* α-cristobalite SiO2(101) with 4.9 single silanols per nm², reaction O-Zr(C5H5)(NMe2)2* + O3 → O-Zr(C5H5)(NMe2)(NMeCH2-OOOH)* (oxidant's insertion; following O-H* + ZrCp(NMe2)3 → O-Zr(C5H5)(NMe2)2* + HNMe2; the grafted Zr is bonded to one O of the surface), 1.63 nm² cell: r2SCAN+rVV10 (remark: an electron probably moves on adsorption; the surface has already gained unpaired spins) ZPE correction to the activation barrier, relative to the adsorbed state -0.12 eV, zero-point correction to E_ads before reaction 0.04 eV
* amorphous In-Ga-Zn oxide (In:Ga:Zn = 3:1:1), O atom (bonded to 4 In at 2.14 to 2.35 Å), defect-free, quenched sample 3: HSE06 on r2SCAN geometries (remark: such values missed their lab check; a learned potential made the glass; the sign means little, as η is near 1) ¹⁷O quadrupole coupling constant (C_Q) -2.95 MHz
* Hf0.5Zr0.5O2 (Pca2₁), film orientation (001), -3% biaxial strain, Hf16Zr16O64 simulation cell, one quasi-random structure: r2SCAN+rVV10 mean net Bader charge of Hf 2.72 e, mean net Bader charge of Zr 2.68 e, mean net Bader charge of O -1.35 e
* third transition state in the aqueous cleavage of the Ge-Ge bond of Ge(OH)3-GeH3 (a cluster model of germanium) by OH⁻, 3 further explicit waters, etchant at 1 mol/L, associative path; at this point: H transfer: ωB97M-V/SMD//B3LYP-D4 IAO net charge q(Ge) of the central atom 1.73 e, IAO atomic charge on the departing Ge atom -0.08 e
* Co at the Σ11 (332)[1-10] symmetric tilt grain boundary in fcc Cu, GB solute coverage = 0.83 atoms nm⁻²: r²SCAN (remark: this method missed its lab check; the solute's site lies off the boundary plane) E_seg at the most stable site (reference: most stable site in bulk Cu, negative = bound) 0.00 eV
* rhombohedral perovskite LaAlO3, Na(i) migration, path: the lowest for long-range travel, charge +1: r²SCAN (remark: rough, as the host's stress is far from linear; not checked against measurements) lowest eigenvalue of the saddle-point elastic dipole tensor relative to the orientation-averaged ground state (positive for lattice expansion) -10.2 eV, intermediate principal value of the saddle-point elastic dipole tensor relative to the orientation-averaged ground state (positive = expansive) -6.2 eV, ΔP_max, largest principal elastic dipole of the transition state after subtracting the orientation-averaged ground-state dipole (positive for dilatation of the crystal) 24.5 eV
* gaseous BHCl2, name: dichloroborane: r2SCAN-D4//ωB97X-D3(BJ) (remark: this method's mean absolute error is over its lab check's limit) VIE 11.42 eV
* Ge-I, Sn–vacancy pair, at the measured lattice, charge -2, atom: Sn with 6 Ge at 2.84 to 2.85 Å, part of the defect: HSE06 ΔSCF on r2SCAN geometries (remark: such values missed their lab check, which had only other elements; one k-point can split like atoms by about 0.3 eV) Sn 3d binding energy minus that of tin substituting for germanium in charge state 0 -0.23 eV